PBEsol predicts that D022-TiGa3 (100) (space group I4/mmm) (3.7 Å film) has a nearest-neighbor distance averaged over all atoms of 2.602 Å, an extent of the slab's atomic coordinates along the surface normal of 2.102 Å and a smallest interatomic separation of 2.580 Å.